Calculated properties

crystal  space group  system  method  remark  result  measured
Ti2CoSi2  C2/m  -  r²SCAN  -  magnetization M 0.00 μB/atom  -
(101) Li2PbTeO6 surface  Pnn2  -  r2SCAN+rVV10  -  specific surface energy 0.96 J m⁻²  -
SrCaAlTaO6  F-43m  -  r²SCAN  -  volume 11.5 Å³ per atom  -
BaSr6GdMg8O16  Pm  -  r²SCAN  -  maximum magnetic moment on an individual atom 7.06 Bohr magnetons; magnetization 0.00 T; FM stabilisation energy against the most favourable competing order -49 meV per magnetic atom  -
(011) Li6Ba8Mg2NF23 surface  Imm2  -  G0W0 from r2SCAN, with the vacuum from r2SCAN  from the mean of two faces 0.5 eV apart  ionisation energy of the most stable surface (G₀W₀) 3.82 eV; EA (G0W0) -0.93 eV  -
Mn2RhAg  P4/mmm  -  r²SCAN  -  modulus of rigidity 67 GPa; elastic modulus (E) 169 GPa  -
Ra2Ga2Se5  Pbca  -  r2SCAN+rVV10  -  volume 30.2 Å³ per atom  -
SrSiN2  C2/c  -  r²SCAN  -  modulus of rigidity 93 GPa; elastic modulus (E) 229 GPa  -
Sc5ZrN4  P-3m1  -  r2SCAN+rVV10  -  volume 13.9 Å³ per atom  -
TaNbC2  R-3m  -  r2SCAN+rVV10  -  bulk modulus K 330 GPa  -
RhSnCl5  P2_12_12_1  -  r²SCAN  -  formation energy -0.99 eV atom⁻¹  -
tin diselenide  I-42d  -  r2SCAN+rVV10  -  formation energy -0.38 eV atom⁻¹  SnSe2 (P-3m1): formation enthalpy = -124.7 kJ/mol (298 K)
AgIrS2  R3m  -  r²SCAN  -  magnetization M 0.00 μB/atom  -
AgSi2P3  Cc  -  HSE  -  calculated minimum direct band gap 0.88 eV  -
Ga5O7(OH)  P6_3mc  -  r²SCAN  -  formation energy -1.97 eV atom⁻¹  -
CaGeAs  P2_1/m  -  r2SCAN+rVV10  -  formation energy -0.76 eV atom⁻¹  -
Li2BaSrGa2N4  P2_1/c  -  TASK  -  calculated band gap 3.00 eV  -
La3ScS  P4/nmm  -  r2SCAN+rVV10  the magnetic order is undecided  maximum magnetic moment on an individual atom 0.18 Bohr magnetons; magnetization 0.04 T; magnitude of the spin polarisation of the Fermi-level density of states 8 %; FM stabilisation energy against the most favourable competing order 0.0 meV per magnetic atom  -
Ni3Cd2Ga2  I4/mmm  -  r²SCAN  -  formation energy -0.22 eV atom⁻¹  -
(20-21) Ho2ScHfRe6Os2 surface  P3m1  -  r²SCAN  -  specific surface energy 2.67 J m⁻²  -
L10 silver antimony telluride  -  -  r2SCAN+rVV10  -  formation energy -0.04 eV atom⁻¹  AgSbTe2 (Fm-3m): formation enthalpy = -44.5 kJ/mol (298 K, EMF)
CoGa2  Fddd  -  r²SCAN  -  calculated band gap 0.00 eV  -
SrAcAlTiO6  F-43m  -  HSE06, of the electrons alone, at long wavelengths  -  optical index n 2.085; birefringence 0.000  -
RbCaAu2As2  P-6m2  -  r²SCAN  -  modulus of rigidity 22 GPa; elastic modulus (E) 57 GPa  -
TlNi15CrSi7O32  R3m  -  r2SCAN+U  -  ρ 5.66 g/cm^3; E_compound − E_competing phases 26 meV atom⁻¹  -
Co3Ni4Ga5  Pmm2  -  r²SCAN  -  volume 11.8 Å³ per atom  -
Ti13Pt19N6  Pm-3m  (100) surface  r²SCAN  -  specific surface energy 1.85 J m⁻²  -
Li3Mn3O8  C2/c  -  r²SCAN  -  ρ 3.93 g/cm^3; E_compound − E_competing phases 62 meV atom⁻¹; atomization energy per atom 4.70 eV atom⁻¹; N(EF) 0.18 per eV per atom  -
HgZn2Be3Te6  Pmc2_1  -  r²SCAN  -  volume 26.5 Å³ per atom  -
HfVGe  I4/mmm  -  r²SCAN  -  maximum magnetic moment on an individual atom 1.12 Bohr magnetons; magnetization 0.00 T; magnitude of the spin polarisation of the Fermi-level density of states 0.00 %; FM stabilisation energy against the most favourable competing order -32 meV per magnetic atom  -
TaNF2  P-6m2  -  r2SCAN+rVV10  -  volume 17.0 Å³ per atom  -
(100) Cs4MgS3 surface  P2_1  -  HSE06, as a correction to r2SCAN+rVV10  -  ionization energy of the lowest-energy surface (HSE06) 3.10 eV; HSE06 electron affinity -0.26 eV  -